Task: estimate the ωB97M-V/SMD//B3LYP-D4 with 12 explicit outer waters plus a DLPNO-CCSD(T) correction found without them result for [WO4]2- + C3H6O3 = [WO3(C3H4O3)]2- + H2O (aqueous) (ligand, in any protonation state: L-lactate) (remark: not checked against measurements, and ωB97M-V/SMD's mean absolute error on binding constants is 2.5 log units).
Answer: base-10 logarithm of the equilibrium constant at 25 °C 5.6

Q: What does r2SCAN-D4/SMD//B3LYP-D4 with 12 explicit outer waters give for [Hf(H3SiO4)(OH)5]2- + H4SiO4 = [Hf(H3SiO4)2(OH)4]2- + H2O (aqueous) (ligand, in any protonation state: silicate) (remark: not checked against measurements, and ωB97M-V/SMD's mean absolute error on binding constants is 2.5 log units)?
A: The base-10 logarithm of the equilibrium constant at 25 °C is 4.0.

Task: estimate the PBE0-D3(BJ)/SMD//B3LYP-D4 with 12 explicit outer waters result for the conversion of [ReO3(OH)(H2O)] to [ReO2(C6H6O7)(OH)(H2O)] in water with uptake of C6H8O7 and release of H2O (ligand, in any protonation state: citrate) (remark: not checked against measurements, and ωB97M-V/SMD's mean absolute error on binding constants is 2.5 log units; a species may have a lower form).
Answer: base-10 logarithm of the equilibrium constant at 25 °C -0.2

Q: What does DLPNO-CCSD(T)/CBS//B3LYP-D4 plus ωB97M-V/SMD solvation with no outer waters give for the aqueous equilibrium [Ta(C2H3O2)(OH)5]⁻ + C2H4O2 ⇌ [TaO(C2H3O2)2(OH)2(H2O)]⁻ + H2O (ligand, in any protonation state: acetate) (remark: not checked against measurements, and ωB97M-V/SMD's mean absolute error on binding constants is 9.3 log units)?
A: The base-10 logarithm of the equilibrium constant at 25 °C is 5.7.